When ordered W$_{0.0625}$Mo$_{0.9375}$ in Pm$\bar{3}$m is calculated with DFT-PBEsol, the lowest optical phonon at the zone centre (negative if imaginary) is 125.5 cm⁻¹.
We ran MACE-MPA-0 (machine-learned potential) on SrBa$_3$Ge$_2$O$_8$ in Amm2 and found that its lowest optical phonon at the zone centre (negative if imaginary) is 91.35 cm⁻¹.
When Hf$_2$Co$_3$Si (hafnium cobalt silicide) in P6$_3$/mmc is calculated with DFT-PBEsol, the lowest optical phonon at the zone centre (negative if imaginary) is 64.37 cm⁻¹.
We ran PET-MAD-S 1.6 (machine-learned potential) on intermetallic YGa$_3$ in Pm$\bar{3}$m and found that its lowest optical phonon at the zone centre (negative if imaginary) is 58.46 cm⁻¹.